First-principles data

r²SCAN+rVV10 predicts that Ca2La4As3N2 in I4/mmm has a V/N of 25.7 Å3/atom. r²SCAN gives TaCoGe in Pnma a V/N of 13.8 Å3/atom. r²SCAN predicts that Bi₃LiO₄Cl₂ in #38 has a V/N of 18.1 Å3/atom. r²SCAN gives Sr₄Ba₅ in #139 a V/N of 62.2 Å3/atom. r²SCAN predicts that Sr₂TeO₅ in #63 has a V/N of 17.0 Å3/atom. r²SCAN predicts that PdMoTi₃ in #63 has a V/N of 15.7 Å3/atom. r²SCAN predicts that Ni₄CaSi₄ in #87 has a V/N of 14.5 Å3/atom. r²SCAN predicts that Cs₂PdSe₂O₆ in #12 has a V/N of 21.7 Å3/atom. r²SCAN predicts that SnRh₂SrSb in #129 has a V/N of 22.2 Å3/atom. r²SCAN gives Cr₃V in #123 a V/N of 12.8 Å3/atom. r²SCAN+rVV10 predicts that SrNdCuSe3 in Cmcm has a V/N of 25.3 Å3/atom. r²SCAN gives CdCuKF₆ in #74 a V/N of 14.4 Å3/atom. r²SCAN predicts that Au₁₅Pt in #187 has a V/N of 17.4 Å3/atom. r²SCAN+rVV10 predicts that In₅BrCl₄ in #87 has a V/N of 31.9 Å3/atom. r²SCAN predicts that Sc₂YLa in #225 has a V/N of 29.9 Å3/atom. r²SCAN+U gives Ni₂TlRb₂F₇ in #139 a V/N of 15.3 Å3/atom. r²SCAN gives PtCaBa₃ in #76 a V/N of 51.2 Å3/atom. r²SCAN+U gives GaMn₂MgO₆ in #1 a V/N of 9.8 Å3/atom. r²SCAN gives Al₄Ga₃CuLa₂ in #115 a V/N of 19.9 Å3/atom. r²SCAN predicts that PtLa₂Ge₃ in #25 has a V/N of 23.3 Å3/atom. r²SCAN predicts that InTi₄C₃ in #194 has a V/N of 12.6 Å3/atom. r²SCAN gives BiNi₉Mn₂ in #123 a V/N of 12.0 Å3/atom. r²SCAN predicts that Ir₁₂TiHf₃ in #123 has a V/N of 15.1 Å3/atom. r²SCAN+U predicts that V₂LiK₃F₉ in #12 has a V/N of 13.1 Å3/atom.